First-principles data

low-density amorphous InGaZnO4 (5.53 g/cm³), O atom (bonded to 1 In, 1 Ga and 1 Zn; 3.62 Å from the defect) at an O vacancy (charge 0; the missing O was bonded to 2 In, 1 Ga and 1 Zn; nearest metals Zn at 1.5 Å, Ga at 1.6 Å, In at 2.3 Å, In at 2.6 Å and Zn at 3.8 Å) by r2SCAN (remark: not checked against measurements; a learned potential made the glass; with the core hole its sign may differ) -> O 1s BE shift (initial state only) vs. mean O BE of the defect-free film -0.27 eV, initial-state O 1s core-level shift (CLS) from the same atom's binding energy in the pristine structure -0.02 eV